First-principles data

HSE06 with spin–orbit coupling predicts that holes in RbBiS2 (R-3m) has a max. power factor/τ (T = 300 K) of 65 ×10¹⁰ W/(m K² s), a max. power factor/τ (T = 600 K) of 84 ×10¹⁰ W/(m K² s) and a max. power factor/τ (T = 900 K) of 86 ×10¹⁰ W/(m K² s).

HSE06 with spin–orbit coupling predicts that electrons as charge carriers in BaSrMgAsP (Cmc2_1, No. 36) has a max. power factor/τ (T = 300 K) of 3.6 ×10¹⁰ W/(m K² s), a max. power factor/τ (T = 600 K) of 12 ×10¹⁰ W/(m K² s) and a max. power factor/τ (T = 900 K) of 25 ×10¹⁰ W/(m K² s).

HSE06 with spin–orbit coupling predicts that electrons as charge carriers in Ba3Si4 (P4_2/mnm, No. 136) has a max. power factor/τ (T = 300 K) of 12 ×10¹⁰ W/(m K² s), a max. power factor/τ (T = 600 K) of 26 ×10¹⁰ W/(m K² s) and a max. power factor/τ (T = 900 K) of 37 ×10¹⁰ W/(m K² s).

r2SCAN with spin–orbit coupling gives electrons in Cu2CdGeSe2S2 (Fmm2) (remark: The undoped crystal's own electrons and holes change the coefficient by 10 μV/K or more up to 10¹⁸ per cm³ at 600 K and up to 10¹⁹ at 900 K, and the second set's often at heavier doping and lower temperature too. Those values hang on the gap, and on giving electrons and holes the same relaxation time. r2SCAN usually makes a gap too narrow. HSE06 gives these bands a gap of 1.19 eV) a max. power factor/τ (T = 300 K) of 2.8 ×10¹⁰ W/(m K² s), a max. power factor/τ (T = 600 K) of 9.5 ×10¹⁰ W/(m K² s) and a max. power factor/τ (T = 900 K) of 19 ×10¹⁰ W/(m K² s).

HSE06 with spin–orbit coupling gives p-type conduction in ZrTeO5 (C2/c, No. 15) a max. power factor/τ (T = 300 K) of 6.4 ×10¹⁰ W/(m K² s), a max. power factor/τ (T = 600 K) of 17 ×10¹⁰ W/(m K² s) and a max. power factor/τ (T = 900 K) of 27 ×10¹⁰ W/(m K² s).

HSE06 with spin–orbit coupling gives p-type conduction in antifluorite magnesium plumbide a max. power factor/τ (T = 300 K) of 2.3 ×10¹⁰ W/(m K² s), a max. power factor/τ (T = 600 K) of 9.2 ×10¹⁰ W/(m K² s) and a max. power factor/τ (T = 900 K) of 20 ×10¹⁰ W/(m K² s).

HSE06 with spin–orbit coupling gives holes in MgTiN2 (R-3m) a max. power factor/τ (T = 300 K) of 9.9 ×10¹⁰ W/(m K² s), a max. power factor/τ (T = 600 K) of 35 ×10¹⁰ W/(m K² s) and a max. power factor/τ (T = 900 K) of 66 ×10¹⁰ W/(m K² s).

r2SCAN with spin–orbit coupling predicts that p-type conduction in HgBeTe2 (Cm, No. 8) (remark: The undoped crystal's own electrons and holes change the coefficient by 10 μV/K or more up to 10¹⁸ per cm³ at 900 K, and the second set's often at heavier doping and lower temperature too. Those values hang on the gap, and on giving electrons and holes the same relaxation time. r2SCAN usually makes a gap too narrow. HSE06 gives these bands a gap of 1.37 eV) has a peak relaxation-time-normalized power factor at 300 K with S at least 100 μV K⁻¹ in absolute value of 3.1 ×10¹⁰ W/(m K² s) and a peak relaxation-time-normalized power factor at 600 K with S at least 100 μV K⁻¹ in absolute value of 14 ×10¹⁰ W/(m K² s).